1. OH-terminated m-ZrO2(-111) (4.5 bridging OH nm⁻²), surface Zr atom (bonded to 6 O, and to F of the adsorbate; 1.5 Å below the adsorbate-free surface's top heavy atom; one of 2 alike) beside reacted ClF3 (split into ClF (on O) and 2 × F (on Zr)), coverage 0.75 × 10¹⁴ cm⁻²: r²SCAN+rVV10 (remark: other products may be lower) shortest Zr-O bond distance 2.08 angstrom, maximum Zr–O bond length 2.33 angstrom, Zr–F bond length to the adsorbate 2.06 angstrom